{"formula": "β-Mn-type Mo3Al2C", "case": "Hg at the Al position (HgAl), 1/8 substitution", "xc": "OFR2", "remark": "doubtful: it includes the strain energy of another functional's geometry", "substitution energy E_sub [eV]": 1.05}
{"formula": "Sc-Ni-Al compound ScNiAl2", "sg": "Cmcm", "case": "(0 0 1)-oriented surface, 10.0 Å thick film", "xc": "HSE06", "workfunction [eV]": 3.95}
{"formula": "ordered Zn0.1Cd0.3Hg0.6S0.2Te0.8", "sg": "Cm", "xc": "Stillinger-Weber (force field)", "speed of sound (shear waves, polycrystal) [km/s]": 1.599, "θ_D from the mean sound velocity [K]": 169.4}
{"formula": "InSb3SeTe5", "sg": "R3m", "case": "neutral antisite Se on the Sb sublattice (SeSb) (site 3 of 3), 40-atom simulation cell", "xc": "rVV10", "remark": "doubtful", "average DOS within approximately ±0.4 eV of the Fermi level [states/eV per atom]": 0.286}
{"formula": "calcium vanadium oxide Ca2V2O7", "sg": "C2/m", "xc": "HSE06", "lattice constant a [Å]": 7.232, "lattice parameter b [Å]": 9.303, "unit-cell parameter c [Å]": 4.952, "mass density [g/cm³]": 3.003, "average distance from each atom to its closest neighbor [Å]": 1.806, "∠(a, c) of the conventional cell [degrees]": 102.5}
{"formula": "Fe2Co2Pd", "case": "(101) film, about 11 Å thick (on the ordered crystal's own axes)", "xc": "PBEsol", "lattice constant a [Å]": 2.783, "lattice parameter b [Å]": 15.38, "average distance from each atom to its closest neighbor [Å]": 2.384, "thickness between the outermost atoms [Å]": 9.909}
{"formula": "D019 Ni3In", "xc": "PBEsol", "atomic volume [Å^3/atom]": 12.5}
{"formula": "BeTl2GeTe4", "sg": "I-42m", "case": "Al substituting for Be, 1 in 4", "xc": "PBEsol", "calculated HOMO-LUMO energy gap ΔE_HL [eV]": 0.000, "calculated widest band gap in the vicinity of the Fermi level [eV]": 0.354}
{"formula": "Y-Sc-Pd-In compound YSc2Pd4In", "sg": "R-3m", "case": "La at the Y position (LaY), 1/4 substitution", "xc": "r2SCAN", "average DOS within approximately ±0.4 eV of the Fermi level [states/eV per atom]": 0.568}
{"formula": "Zn2PBr", "sg": "P-4m2", "xc": "r2SCAN", "lattice constant a [Å]": 4.053, "unit-cell parameter c [Å]": 5.656}
{"formula": "TiNb3Co4Cu2", "sg": "Amm2", "xc": "HSE06", "average DOS within approximately ±0.4 eV of the Fermi level [states/eV per atom]": 0.533}
{"formula": "K2MgGeS4(1 0 0) surface", "sg": "C2", "case": "3.5 Å thick film", "xc": "HISS+SOC", "ionization potential [eV]": 6.54}